Computed values

[DFT-HSE06] CdZn2HgSe4 (space group I-4): calculated band gap = 1.4 eV
[DD-RSH-CAM] C8H18N2Te4 (space group C2/m, No. 12), 2 GPa: calculated band gap = 1.1 eV
[DFT-r2SCAN] TaWMo2C4 (space group P3m1, No. 156), 3 GPa: calculated band gap = 0.0 eV
[OFR2] Pd5SnTe2 (space group I4/mmm, No. 139), -1% biaxial strain parallel to (001): calculated band gap = 0.0 eV
[HSE06+D3] ZrAs2O6F2 (space group P-3m1, No. 164), -1.2% [0001] uniaxial strain: calculated band gap = 5.9 eV
[DFT-HSE06] Ti2Nb3MoC4 (space group P3m1, No. 156): calculated band gap = 0.0 eV
[B3PW91] Sn3As4 (space group P-43m), at 2 GPa: calculated band gap = 1.6 eV
[vdW-DF-cx] CuSnSb (space group F-43m, No. 216): calculated band gap = 0.0 eV
[AM05] ordered Cd0.8Zn0.2Se0.2Te0.8 (space group I-4m2, No. 119): calculated band gap = 0.8 eV
[DFT-r2SCAN] Zr5Ge3 (space group P63/mcm): calculated band gap = 0.0 eV; vs expt.: band gap 0 eV (metallic, no gap)
[SCAN] Ba5Bi2OSe (space group P4/mmm, No. 123), keeping the Ba5Bi2OTe lattice: calculated band gap = 0.8 eV
[DFT-HSE06] rhombohedral BFO, +5.4% [0001]/[11-20] shear strain: calculated band gap = 3.5 eV
[DFT-HSE06] Cd2Pb4I11Br (space group Pm): calculated band gap = 2.6 eV
[TM] Sn2TiTe6 (space group C2/m): calculated band gap = 0.0 eV
[DFT (LDA)] In6GaP7 (space group R3, No. 146): calculated band gap = 0.7 eV
[DFT-PBEsol] VAl8 (space group I4/mmm, No. 139): calculated band gap = 0.0 eV